Simulation summary

formula  symmetry  system  functional  volume [Å³/atom]
MgCdScGa$_{3}$O$_{8}$  No. 160  -  GGA-PBEsol  11.3
ordered Sn$_{0.75}$Ge$_{0.25}$S$_{0.5}$Se$_{1.5}$  No. 164  +0.8% biaxial strain in the (0001) plane  PBE+D3(BJ)  24.1
InTlBi$_{2}$  No. 156  at 1.5 GPa  GGA-PBEsol  37.5
ScAgCl$_{4}$  No. 10  -  PBE+D3(BJ)  24.7